Q: What does r²SCAN give for Li2BeSiS4 in I-4 (at 600 K)?
A: The ω at 50% κ_ph accumulation (100 nm grains) is 89 cm⁻¹ and the ω at 90% κ_ph accumulation (100 nm grains) is 199 cm⁻¹.

Q: What does r²SCAN give for ScRuSi in No. 189?
A: The ρ (I ∥ a) at 300 K is 410 μΩ-cm and the resistivity parallel to c at 300 K is 34 μΩ-cm.

Q: What does r²SCAN+rVV10 give for La4N2Te2Se in No. 12 (at 300 kelvin)?
A: The median group velocity of heat-carrying phonons along the direction of lowest thermal conductivity is 1.3 km/s and the median phonon lifetime (heat-carrying modes, minimum-κ direction) is 13 ps.

Q: What does HSE06+SOC give for electrons in Ga3AsSe3 in Cm?
A: The thermoelectric power (TEP) at 600 K with doping of 1e+18 per cubic centimetre is -346 μV/K, the thermoelectric power (TEP) at 600 K with doping of 1e+19 per cubic centimetre is -173 μV/K and the thermoelectric power (TEP) at 600 K with doping of 1e+20 per cubic centimetre is -101 μV/K.

Q: What does r²SCAN give for yttrium carbodiimide in No. 12 (at 300 kelvin)?
A: The lattice heat conductivity is 9.5 W m-1 K-1, the lattice contribution to thermal conductivity in the isotopically pure limit is 9.5 W m-1 K-1, the lattice thermal conductivity at a crystallite size of 100 nm is 6.4 W m-1 K-1, the thermal diffusivity of the lattice is 4.5 mm²/s, the volumetric specific heat at constant volume is 2.11 MJ/(m³ K) and the heat-capacity-weighted mean anharmonic linewidth relative to frequency (%) is 1.5.

Task: estimate the r²SCAN+SOC result for triclinic silver dimolybdate.
Answer: 900 K conductivity-to-relaxation-time ratio (undoped) 3.8e-05 ×10¹⁸ per Ω m s

Task: estimate the r²SCAN result for RbGa3 in No. 119.
Answer: vibrational contribution to the free energy at 50 K 22 meV/atom, vibrational contribution to the free energy at 100 K 16 meV/atom, vibrational contribution to the free energy at 200 K -11 meV/atom, vibrational contribution to the free energy at 298 K -48 meV/atom, vibrational contribution to the free energy at 600 K -208 meV/atom and vibrational contribution to the free energy at 1000 K -479 meV/atom

Q: What does r²SCAN give for wadeite (K2ZrSi3O9)?
A: The first-neighbor distance r(Si–O) is 1.60 Å, the first-neighbor distance r(Zr–O) is 2.09 Å and the first-neighbor distance r(K–O) is 2.81 Å.

Task: estimate the r²SCAN+U result for ZnGaCrO4 in No. 74.
Answer: highest phonon frequency ω_max 702 cm⁻¹, average phonon frequency 387 cm⁻¹, first-moment Debye temperature 743 K, max. phononic bandgap width 0 cm⁻¹, zero-point energy 72.0 meV/atom and mass-specific isochoric heat capacity at 298 K 0.513 kJ/(kg K)

Q: What does r²SCAN and r²SCAN+rVV10 give for Ba3SnTeS4 in No. 63?
A: The high-frequency relative permittivity is 5.19, the ε_ion is 11.9, the refraction index is 2.28, the optical anisotropy Δn is 0.023, the sub-bandgap reflectance is 0.152 and the high-frequency polarizability α_∞ is 39.0 Å³ per formula unit.

Task: estimate the r²SCAN result for monoclinic Cr3Se4 in No. 12 (remark: without LO-TO splitting).
Answer: highest phonon wavenumber at q = 0 (without LO–TO splitting) 280 cm⁻¹

Task: estimate the r²SCAN result for Ni7PdSi8 in No. 2.
Answer: average phonon frequency of the Ni atoms 207 cm⁻¹, average phonon frequency of the Pd atoms 164 cm⁻¹ and average phonon frequency of the Si atoms 307 cm⁻¹